DFT results

compound & symmetry & case & theory & remark & result \\
\hline
rhombohedral CdIn$_4$As$_4$Se & R3m & neutral Cd-site vacancy, Cd-rich conditions & r2SCAN+rVV10 & - & formation energy 2.42 eV \\
m-HfO$_2$ & - & complex formed by In on the Hf site and Si on the Hf site & PBE0 & the host may rearrange around In_Hf–Si_Hf(+2); the host may rearrange around In_Hf(+1) & binding energy (positive if they attract) (In_Hf(+1) + Si_Hf(+1) → In_Hf–Si_Hf(+2)) 0.49 eV \\
cubic Sc$_3$Ga$_5$O$_{12}$ & Ia-3d & Zr on the Sc site, at the chemical potential limit most favorable to the defect & r2SCAN with HSE06 band edges & further charges may be stable & formation energy with Fermi level in mid gap -0.63 eV \\
rhombohedral InS & R3m & Br on the S site, 3a site at x = 0, y = 0, z = 0.29, growth conditions giving the lowest defect formation energy & r2SCAN+rVV10 with HSE06 band edges & - & formation energy with Fermi level at valence band top (charge +1) -0.28 eV; formation energy with Fermi level at valence band top (charge 0) 1.34 eV; formation energy with Fermi level at valence band top (charge -1) 3.01 eV \\
YSc3Se6 & P21/m & Se vacancy, site 2e at 0.45 0.25 0.11, in the growth that favours it most & r2SCAN with HSE06 band edges & further charges may be stable & formation energy with Fermi level at valence band top (charge +2) -0.86 eV; formation energy with Fermi level at valence band top (charge +1) 0.20 eV; formation energy with Fermi level at valence band top (charge 0) 1.34 eV \\
Cs2PbI3Br & I4mm & - & r2SCAN+rVV10 & - & nearest neighbours (Pb–Br) 2.94 Å; nearest neighbours (Pb–I) 3.12 Å; nearest neighbours (Cs–Br) 3.54 Å; nearest neighbours (Cs–I) 3.69 Å \\
rhombohedral InGaO$_3$(01-12) slab & R-3 & outermost layer O, subsurface O and In, from the bulk band edges & HSE & - & ionization energy 7.43 eV \\
B3 AlAs & - & complex formed by O on the As site and Te on the As site & r²SCAN & - & metastable transition level above valence band (+2/+1) 0.85 eV \\
hexagonal ordered In$_{0.25}$Ga$_{0.75}$Se & P6$_3$mc & Ga-site vacancy, Wyck. 2a, frac. coords. 0 0 0.08 & r2SCAN+rVV10 with HSE06 band edges & - & transition level above valence band (0/-1) 0.06 eV; transition level below conduction band (0/-1) 1.49 eV \\
SrSnS3 & Pnma & (100) surface, ending in S over Sr, from the bulk band edges & HSE & - & electron affinity 4.83 eV \\
monoclinic Pr$_3$AsS$_5$Cl$_2$(010) slab & Cc & outermost layer a half-occupied layer of S, subsurface 2 Cl, As, 3 Pr, a half-occupied layer of S and 3 S & r²SCAN & - & outer atoms move out from slab middle (S) 0.20 Å \\
tetragonal Sr$_3$Cu$_2$O$_4$I$_2$ & I4/mmm & - & r2SCAN+rVV10 & - & formation energy -2.00 eV per atom \\
Ti₂Ni₂AlBi & No. 122 & Te_Bi defect & r2SCAN with HSE06 band edges & - & transition level above valence band (+1/0) 0.65 eV; transition level below conduction band (+1/0) 0.01 eV \\
orthorhombic Co$_6$GaAl$_5$(001) slab & Cmmm & outermost layer a half-occupied layer of GaAl$_2$, subsurface 3 Co & r²SCAN & - & outer atoms move out from slab middle (Ga) -0.06 Å; outer atoms move out from slab middle (Al) -0.11 Å \\
orthorhombic BaYCuTe$_3$(001) slab & Cmcm & outermost layer a half-occupied layer of BaCuTe, subsurface Te, from the bulk band edges & r2SCAN+rVV10 & - & ionization energy 4.39 eV \\
monoclinic Ca$_2$Mn$_3$O$_8$(31-1) slab & C2/m & outermost layer 2 O, subsurface Mn, from the bulk band edges & r2SCAN+U & - & electron affinity 4.39 eV \\